RbNaPb₂O₃ [R32] (temperature: 300, carriers: holes, doping: 19) was studied in derived from HSE06 and from r2SCAN's bands with HSE06's correction to the gap (with spin-orbit coupling), where its calculated band gap with spin-orbit coupling equals 2.56 eV. Within derived from HSE06 and from r2SCAN's bands fitted to HSE06's (with spin-orbit coupling), Cu3TaPdTe4 [P-43m] (temperature: 300, bands: hse06, carriers: electrons, doping: 19) is found to have a calculated band gap with spin-orbit coupling of 1.45 eV. Within derived from HSE06 and from r2SCAN's bands fitted to HSE06's (with spin-orbit coupling), RbAuS [Cmcm] (temperature: 300, bands: hse06, carriers: holes, doping: 19) is found to have a calculated band gap with spin-orbit coupling of 2.84 eV. Within r2SCAN's bands with HSE06's correction to the gap (with spin-orbit coupling), YHTe [P-6m2] (temperature: 300, carriers: holes, doping: 19) is found to have a calculated band gap with spin-orbit coupling of 2.13 eV. Bi₃Se₂S₂Cl [C2/m] was studied in derived from HSE06 and from r2SCAN's bands fitted to HSE06's (with spin-orbit coupling), where its calculated band gap with spin-orbit coupling equals 0.44 eV. Within derived from HSE06 and from r2SCAN's bands fitted to HSE06's (with spin-orbit coupling), KLiS [P4/nmm] is found to have a calculated band gap with spin-orbit coupling of 4.12 eV. Within derived from HSE06 and from r2SCAN's bands fitted to HSE06's (with spin-orbit coupling), LiCu₃O₂ [R-3m] (temperature: 300, bands: hse06, carriers: holes, doping: 19) is found to have a calculated band gap with spin-orbit coupling of 2.54 eV. Ga₉As₇S₂Cl₂ [Imm2] (temperature: 300, bands: hse06, carriers: electrons, doping: 19) was studied in derived from HSE06 and from r2SCAN's bands fitted to HSE06's (with spin-orbit coupling), where its calculated band gap with spin-orbit coupling equals 1.44 eV.